crystal; space group; case; theory; remark; result
Ca2PtPd; P4/mmm; -; DFT (PBEsol); -; density of electronic states g(E) within roughly 0.4 eV on either side of the Fermi level 0.307 states/eV per atom
Fe2CuCo2Pt4; C2/m; -; r2SCAN meta-GGA; -; volume 13.4 A^3/atom
BaCuBSe3; C2/m, no. 12; (1 0 0) facet, 15.4 Å thin film; HSE12s+SOC; doubtful: the cells may differ in a second way, such as a distortion that only some of them made, so their differences needn't come from the stated change; computed minimum direct energy gap 1.330 eV
ordered K0.5Na0.5TlBr2; P2/m, no. 10; Tl-site Cd (site 1 of 2), 1 out of 8; B3PW91; -; "computed E_gap (HOMO-LUMO) 1.692 eV; net μ_spin per cell 1 μB; maximum local spin moment 0.336 μB"
Mg8C8GeN15; C2/m, no. 12; distant pair; HISS; -; "computed largest energy gap near the Fermi level 1.772 eV; computed E_gap (HOMO-LUMO) 1.423 eV; net μ_spin per cell 2 μB; maximum local spin moment 0.097 μB"
Pb2Ti3O8; P-1, no. 2; Pb-site Ga, 1 out of 4; r2SCAN+rVV10; -; "net μ_spin per cell 1 μB; maximum local spin moment 0.359 μB"
MnCoCdSi; P4mm, no. 99; (1 1 0) facet, 5.8 Å thin film; DFT (PBEsol); -; net magnetization 0.85 Bohr magnetons per atom
ordered ZrIn0.5Al0.5; P4/mmm, no. 123; (1 1 0) facet, 4.3 Å thin film; r2SCAN meta-GGA; -; "mean NN distance 2.895 Å; film thickness t from the outermost nuclear positions 2.192 Å; minimum interatomic distance 2.782 Å"
In5AlN3As3; Cm; Se substituting for As (site 2 of 3), 1 in 9; DFT (PBEsol); -; substitutional energy -0.70 eV
BaSr3Ca4Sn4; Pm; -; DFT (PBEsol); -; volume 34.5 A^3/atom
ordered GaAs0.6Sb0.4; I-4m2, no. 119; (1 0 0) facet, 4.1 Å thin film; MS-PBEl; doubtful: it includes the strain energy of another functional's geometry; surface energy γ 0.42 J/m²
ordered RbTe0.5Se0.5S2; P1, no. 1; -; r2SCAN meta-GGA; -; volume 31.7 A^3/atom
CuAl7; Cm; In substituting for Al (next to 8 Al and 4 Cu), 1 in 42; DFT-LDA; doubtful: it includes the strain energy of another functional's geometry; substitutional energy 0.63 eV
PtCuAl4; C2/m; (001) surface, 14.1 Å film; HSE06 hybrid DFT; -; computed energy band gap 0.00 eV
Y3NiGa3Si2; P-62m, no. 189; (10-10) facet, 17.6 Å thin film; r2SCAN+rVV10; -; vacuum work function 3.11 eV
Na2NiSnO4; P2/m, no. 10; neutral Na on the Ni site, 32-site supercell; r2SCANh; -; "computed largest energy gap near the Fermi level 2.264 eV; net μ_spin per cell 5 μB; maximum local spin moment 1.548 μB"
HfMoSn3Se10; Cm; sheet, 2 layers; TM; -; density of electronic states g(E) within roughly 0.2 eV on either side of the Fermi level 0.292 states/eV per atom
Cu3AgBi2O8; P-1, no. 2; -; SevenNet-0 (machine-learned potential); -; "Hill shear modulus 36.49 GPa; E_VRH 99.67 GPa; highest phonon frequency at q = 0 for the cell used in the calculation 524.5 cm⁻¹; formation energy referenced to the I41/a phases of Cu2BiO4 and Ag2BiO4 12.79 meV atom⁻¹; Poisson's ratio (Voigt–Reuss–Hill average) 0.366; polycrystalline longitudinal sound velocity 4.612 km s⁻¹"
RbGaF3; P-1, no. 2; -; DFT-LDA; -; computed minimum direct energy gap 4.993 eV
SrMgAgSn2; I-4m2, no. 119; -; HSE06 hybrid DFT; doubtful: it includes the strain energy of another functional's geometry; enthalpy of formation -0.45 eV atom⁻¹
Mn3Ge; P63/mmc, no. 194; Ge-site In, 16.7% In substitution; DFT (PBEsol); -; "density of electronic states g(E) within roughly 0.4 eV on either side of the Fermi level 1.266 states/eV per atom; spin polarisation of the electronic states near the Fermi level 40.27 %; net μ_spin per cell 25.63 μB; maximum local spin moment 1.479 μB"
Mn5Co; P-62m, no. 189; (10-10) facet, 11.1 Å thin film; DFT (PBEsol); doubtful; "density of electronic states g(E) within roughly 0.2 eV on either side of the Fermi level 1.095 states/eV per atom; spin polarisation of the electronic states near the Fermi level 7.19 %; maximum local spin moment 3.309 μB"
GaBP2; P3m1, no. 156; (11-20) facet, 8.7 Å thin film; DFT (PBEsol); -; ionization potential 5.20 eV
Mo2N3; Cm, no. 8; -; optB88-vdW; doubtful: it includes the strain energy of another functional's geometry; enthalpy of formation -0.55 eV atom⁻¹